Computed values

When an In atom (bonded to 5 O; 3.90 Å from the defect) at an O vacancy holding two H (charge 0; as two H on metals; the missing O was bonded to 1 In and 2 Ga; nearest metals Ga at 2.0 Å, Ga at 2.1 Å, In at 2.4 Å, In at 2.9 Å and Ga at 3.6 Å) in a-In-Ga-O (cation ratio In:Ga = 2:1) is calculated with r²SCAN (remark: such values missed their lab check, which had only other elements; a learned potential made the glass), the ¹¹⁵In NQCC (C_Q) is 165 MHz and the asymmetry parameter of the nuclear quadrupole interaction is 0.77.

We ran r²SCAN on an In atom (bonded to 5 O; to 6 O without the defect; 2.26 Å from the defect) at an O vacancy with one H 2.8 Å away (charge -1; as H on metal; the missing O was bonded to 3 In; the metals nearest to the vacant site are In at 1.5 Å, In at 1.9 Å, In at 2.3 Å, In at 2.8 Å and In at 3.4 Å) in a-In-Zn-O (cation ratio In:Zn = 5:1) (remark: such values missed their lab check, which had only other elements; a learned potential made the glass; metals trap two of the electrons, and in HSE06 such forms are almost never as stable as charge +1) and found that its ¹¹⁵In NQCC (C_Q) is -139 MHz and its asymmetry parameter of the nuclear quadrupole interaction is 0.64.

We ran r²SCAN on an In atom (bonded to 5 O; 3.56 Å from the defect) at interstitial H (charge +1; as a hydroxyl; nearest metals In at 2.6 Å, In at 2.6 Å, In at 2.6 Å, In at 2.7 Å and Zn at 2.8 Å) in a-In-Zn-O (cation ratio In:Zn = 2:1) (remark: such values missed their lab check, which had only other elements; a learned potential made the glass; includes a lasting rearrangement of the glass) and found that its ¹¹⁵In NQCC (C_Q) is 170 MHz and its asymmetry parameter of the nuclear quadrupole interaction is 0.75.